First-principles data

With ωB97M-V//ωB97X-D3(BJ), we obtain for the gas-phase dissociative ionization e⁻ + BMe(NH2)2 → BMe(NH2) + NH2⁺ + 2 e⁻ (remark: not checked against measurements) a thermochemical threshold energy at 0 K of 16.63 eV.